Calculated properties

Na₂Pd₃O₄ (Immm, orthorhombic), under uniaxial strain of -1% in the [001] direction; hybrid DFT (HSE06); longest distance from Na to its first shell of neighbours 2.350 Å; mean transverse strain 0.111 %